{"compound": "O5RbSr2Ta (010)", "space_group": "Immm, #71", "system": "film 6.2 angstroms in thickness", "method": "DFT-PBEsol", "conduction band minimum below the vacuum level [eV]": 2.4}